Simulation summary

We ran DFT-r2SCAN on MgSr₂PoO₆ in P2₁/c and found that its total magnetic moment per atom is 0.00 Bohr magnetons per atom. When InCd₂Ni₃ in P6/mmm is calculated with DFT-r2SCAN, the total magnetic moment per atom is 0.00 Bohr magnetons per atom. When ScMgAu in P-62m is calculated with DFT-r2SCAN, the total magnetic moment per atom is 0.00 Bohr magnetons per atom. When Li5AlS4 in I-42m is calculated with DFT-PBE, the total magnetic moment per atom is 0.00 Bohr magnetons per atom.